Calculated properties

Within r²SCAN, monoclinic LiGd<sub>2</sub>RuO<sub>6</sub> [P2<sub>1</sub>/c, #14] is found to have a volume of 11.5 Å³ per atom.